First-principles data

- Ni5Ir3Si8 (space group Cm), Ru_{Ir} (6-fold site), substituted fraction x = 1/6: r²SCAN+SOC mean density of states in a window of roughly ±0.4 eV centred on EF 0.214 states/eV per atom
- Ga5InAs4Sb2 (space group Pmm2), Si_{Ga} (site 3 of 5), substituted fraction x = 1/10: HSE06 theoretical max. energy gap near EF 0.354 eV, theoretical energy separation between the highest filled and lowest empty states 0.000 eV
- Fe4MoMg (space group F-43m), neutral H_{i}, relative to the pure elements, supercell of 24 atoms: PBEsol (remark: doubtful) ΔEf 0.26 eV
- ZrScSi (space group P31m), Ge_{Si} (next to 6 Sc and 3 Zr), substituted fraction x = 1/18: r²SCAN-L (remark: doubtful: it includes the strain energy of another functional's geometry) energy of substitution -0.11 eV
- SnB2TiO6 (space group R-3): BLYP theoretical max. energy gap near EF 2.069 eV, theoretical energy separation between the highest filled and lowest empty states 2.069 eV
- FeRuTaSc (space group F-43m): r2SCAN mean density of states in a window of roughly ±0.2 eV centred on EF 0.191 states/eV per atom
- Al2CoMn2B2 (space group Cmmm): r2SCAN mean density of states in a window of roughly ±0.4 eV centred on EF 0.360 states/eV per atom, spin polarization near the Fermi level 38.08 %, largest on-site spin moment 0.656 μB
- W3TaSSe7 (space group Cm): r²SCAN+SOC mean density of states in a window of roughly ±0.4 eV centred on EF 0.241 states/eV per atom
- Ru2Mo2CN (space group Pm): r2SCAN lattice parameter a 4.920 Å, cell length b 2.904 Å, c-axis length 5.120 Å
- ZnLa8 (space group I4/mmm): PBEsol lowest zone-center optical phonon frequency (negative if imaginary) 38.72 cm⁻¹
- AuRbS2 (100) (space group P4/mbm), 15.3-Å-thick slab: r2SCAN VBM depth below vacuum 5.51 eV
- Al4ZnAg3Sr2 (space group C222), Cd_{Ag} (4-fold site), substituted fraction x = 1/9: r2SCAN mean density of states in a window of roughly ±0.4 eV centred on EF 0.427 states/eV per atom